When Al₆MoTi (#123) is calculated with r²SCAN, the nearest neighbours (Al–Al) is 2.68 Å, the nearest neighbours (Mo–Al) is 2.68 Å and the nearest neighbours (Ti–Al) is 2.68 Å.
We ran r²SCAN on Ba2VN3 (Cmce) and found that its volume is 18 Å³/atom.
When BaIn₄La₅ (#123) is calculated with r²SCAN, the reflectance (450 nm) is 56 %, the reflectance (550 nm) is 58 %, the reflectance (633 nm) is 57 % and the reflectance (650 nm) is 58 %.
When Rb2EuMgSb2 (P-4m2) is calculated with r²SCAN+rVV10, the mean Bader charge (Rb) is 0.73 e, the mean Bader charge (Eu) is 1.20 e, the mean Bader charge (Mg) is 1.41 e and the mean Bader charge (Sb) is -2.03 e.
We ran r²SCAN on Y2RuGa (P4/mmm) and found that its field gradient's asymmetry (Ga) is 0.00, its quadrupole coupling size (Ga) is 2.61 MHz and its highest NQR line (Ga) is 1.30 MHz.
When CaS₄Sc₂ (#62) is calculated with r²SCAN, the elastic constant (C11) is 118 GPa, the elastic constant (C12) is 41.2 GPa, the elastic constant (C13) is 52.5 GPa, the elastic constant (C22) is 152 GPa, the elastic constant (C23) is 46.6 GPa and the elastic constant (C33) is 145 GPa.
When AgGeSr (#44) is calculated with r²SCAN, the mean Bader charge (Sr) is 1.36 e, the mean Bader charge (Ag) is -0.56 e and the mean Bader charge (Ge) is -0.80 e.
When LiMgP (#62) is calculated with r²SCAN, the electron mass (along b) is 0.31 m_e, the electron mass (along a) is 0.32 m_e and the electron mass (along c) is 0.35 m_e.